Within harmonic transition-state theory on r2SCAN+rVV10//rev-vdW-DF2, BHOH* → BH* + OH* on Ru(0001) (remark: the same calculation in rev-vdW-DF2 missed its lab check on barriers; a bond is so stretched that an adsorbate may be little more than its pieces) is found to have a decadic logarithm of the forward rate coefficient in s⁻¹ at 200 °C of -5.7, a decadic logarithm of the forward rate coefficient in s⁻¹ at 300 °C of -2.6 and a decadic logarithm of the forward rate coefficient in s⁻¹ at 400 °C of -0.4. gaseous Sn(OMe)3 (name: trimethoxotin) was studied in binary-encounter-Bethe (BEB) theory on Hartree-Fock orbitals with an ωB97M-V threshold (remark: not checked against measurements), where its Maxwellian electron-impact ionization rate coefficient at T_e = 2 eV equals 3e-16 m³/s, its Maxwellian electron-impact ionization rate coefficient at T_e = 3 eV equals 2.5e-15 m³/s, its Maxwellian electron-impact ionization rate coefficient at T_e = 5 eV equals 1.7e-14 m³/s and its Maxwellian electron-impact ionization rate coefficient at T_e = 10 eV equals 9.8e-14 m³/s. a C dangling bond (backed by three Si, a C adatom over a second-layer C) with N in place of the C near the interface of SiO2 on the polar faces of 4H-SiC (0.4 Å into a-SiO2 from interface 1, SiO2/4H-SiC(0001) (Si face)) was studied in r²SCAN (remark: one site in one model; includes a wider rearrangement of the stack; the same calculation in HSE06 missed its lab check), where its thermodynamic charge-state transition energy (+1/0) measured from the valence band top of 4H-SiC equals 0.84 eV and its thermodynamic charge-state transition energy (0/-1) measured from the valence band top of 4H-SiC equals 1.61 eV. O_i in a-InGaZnO4 (quench rate 270 K/ps) (at a site where it rests at charge 0 as a peroxide ion, with O bonded to Zn at 2.00 Å, In at 2.09 Å, and O bonded to In at 2.12 Å, Zn at 2.27 Å, Zn at 2.32 Å, Fermi level at the conduction band minimum, against ½O2) was studied in DD-PBE0 (remark: a learned potential made the glass; not checked against measurements, and a related check on crystals missed; a single hole may be bound too weakly; one site in one model; includes a lasting rearrangement of the glass), where its energy of formation for charge state -1 equals -0.94 eV. Within transition-state theory on rev-vdW-DF2//r2SCAN+rVV10, the reaction N-H* + MoCl5 → N-MoCl4* + HCl at a full inhibitor layer of butylamine (bound by BuNH2 → C4H11N*; 1.7 per nm²) on a-Si3N4 with an areal density of 4.3 per nm² for NH2 and 4.3 per nm² for NH (1.16 nm² supercell, gas pressure 10 Pa) (remark: not checked against measurements; an unconfirmed saddle; its edge-sharing tetrahedra may be unusually reactive; its electronic state is in doubt; one patch of a glass that a learned potential made; the separated products may be too high; the slab has a lower form; with estimated vibrations) is found to have a log10(net TOF / s⁻¹) at 250 °C, without competing reactions of 4.1, a log10(net TOF / s⁻¹) at 400 °C, without competing reactions of 4.1 and a log10(net TOF / s⁻¹) at 550 °C, without competing reactions of 4.0. Within r2SCAN molecular dynamics, one impact of a neutral 5 eV O atom on clean monoclinic HfO2(-111) surface (incident along the normal, on a line that passes 0.80 Å from O 1.2 Å below the top and 1.59 Å from Hf 1.2 Å below the top, slab at 0 K, at the moment of the greatest force on the projectile) (remark: the total energy wasn't well conserved; one trajectory, not a mean) is found to have a kinetic energy of the projectile of 1.04 eV. Within PW6B95-D3(BJ)//ωB97X-D3(BJ), the vapor-phase conversion of MoO2Br2 and AlH3 into MoH(O)2Br and AlH2Br by exchange of ligands (remark: not checked against measurements; the saddle lies below the separated products) is found to have an activation enthalpy ΔH‡ at 298 K for the singlet pathway from isolated reactants of -75.9 kJ/mol. PbTaSe2 (No. 187) (DFT-r2SCAN optimised crystal structure) was studied in LAK + Boltzmann transport with a constant mean free path (remark: the same calculation in r2SCAN missed its lab check; the lattice has imaginary phonons at 295 K in one or more functionals; so anisotropic that a polycrystal's value can lie far from the mean), where its n_H(295 K) from the magnitude of the mean Hall coefficient equals 1.41 ×10²² cm⁻³ and its ratio of Hall mobility to mean free path (in nm) at 295 K equals 2.28 cm² V⁻¹ s⁻¹. a freestanding corundum-type Al2O3 (α phase, R-3c) nanosheet with (0001) faces and a thickness of 12 cation layers (indices defined for lattice constants 4.8, 4.8, 13.0 Å, nothing adsorbed) was studied in r2SCAN+rVV10 (remark: this method missed its lab check), where its expansion (+) or contraction (−) of the 1–2 cation layer spacing relative to bulk (numbering starts at the outermost layer, both faces averaged) equals -20.5 %, its expansion (+) or contraction (−) of the 2–3 cation layer spacing relative to bulk (numbering starts at the outermost layer, both faces averaged) equals 3.2 %, its expansion (+) or contraction (−) of the 3–4 cation layer spacing relative to bulk (numbering starts at the outermost layer, both faces averaged) equals 0.7 %, its expansion (+) or contraction (−) of the 4–5 cation layer spacing relative to bulk (numbering starts at the outermost layer, both faces averaged) equals -0.2 %, its expansion (+) or contraction (−) of the 5–6 cation layer spacing relative to bulk (numbering starts at the outermost layer, both faces averaged) equals 0.1 % and its expansion (+) or contraction (−) of the 6–7 cation layer spacing relative to bulk (numbering starts at the outermost layer, both faces averaged) equals 0.1 %. Substitutional Cl on the O site (ClO) in bixbyite In2O3 (No. 206) (net charge +1 e) was studied in r²SCAN, where its O Bader charge averaged over 2 atoms located 3.0 Å from the center of the defect equals -1.28 e, its O Bader charge averaged over 2 atoms located 3.1 Å from the center of the defect equals -1.28 e, its Bader charge on a single O atom at 3.3 Å from the defect centre equals -1.28 e, its Bader charge on a single O atom at 3.4 Å from the defect centre equals -1.29 e, its O Bader charge averaged over 2 atoms located 3.6 Å from the center of the defect equals -1.28 e and its Bader charge on a single O atom at 4.3 Å from the defect centre equals -1.27 e. Within r²SCAN, Ga on Si's site at the Si core of the basal 30° Shockley partial in SiC (P63mc) (4H polytype, Burgers vector 1/3⟨1-100⟩, line along ⟨11-20⟩, glide plane (0001), core structure: glide set, with its core atoms paired along the line, one defect per 12.3 Å of line) (remark: this method missed its lab check in Si) is found to have a binding energy to the dislocation (positive = attractive) at a Fermi level 0.44 eV above the VBM of 1.67 eV and a binding energy to the dislocation (positive = attractive) at a Fermi level 2.44 eV above the VBM of 0.31 eV. The reaction SnCl4(g) → SnCl3* + Cl* (dissociative adsorption) at the two atoms of the upper terrace's last dimer (bare Si and bare Si) on stepped Si(001)-(2×1) with rebonded SB steps, H-terminated except at the reaction site (cell cross-section 4.73 nm² parallel to the surface) was studied in r2SCAN+rVV10 (remark: this method missed its lab check on barriers; a bare dimer is flat rather than buckled in some state; no saddle was found), where its activation barrier from the start of the path equals 0.00 eV.